Compound; Space group; System; Functional; Remark; Result
Ag2SrTe2; #164; -; rev-vdW-DF2; -; formation energy from the elements -0.7 eV/atom
Ge6SSe6Sn; #160; -; HSE06; -; computed lowest direct bandgap 0.735 eV
ordered Mg0.5Cd0.5Se0.25Te0.75; #38; -; SOGGA; -; formation energy from the elements -0.6 eV/atom
Tl2SnCl6 (thallium hexachlorostannate); #225; +0.75% (001) biaxial strain; PET-OMat-S (machine-learned potential); -; "total energy per atom referenced to zero strain 0.151 meV per atom; average in-plane stress (tensile positive) 0.107 GPa"
Ag2CuFrS2; #12; -; PET-MAD-S 1.6 (machine-learned potential); doubtful: it relaxed to a cell whose proportions differ from the given one's by over 8%; lowest q = 0 optical phonon frequency ν_opt (minus sign if imaginary) 41.05 cm⁻¹
Cu2PbS2Se2Zn; #1; -; PET-OMat-S (machine-learned potential); -; "G_VRH 20.42 GPa; E_VRH 54.83 GPa; Poisson's ratio (Voigt–Reuss–Hill average) 0.343; polycrystalline P-wave velocity 3.884 km/s; transverse sound velocity v_t of the polycrystalline aggregate 1.900 km/s; Debye characteristic temperature from elastic data 224.0 K"
MgZnCo4S8; F-43m; -3% biaxial strain in the (111) plane, other dimensions held; GLLB-SC; -; computed lowest direct bandgap 1.418 eV
SSc4Zr; #15; -; LDA; -; density of states N(E) averaged over approximately E_F ± 0.4 eV 1.101 states/eV per atom